1. Ca7MgMn15BeP16 (P1): r2SCAN heat of formation -0.9 eV atom⁻¹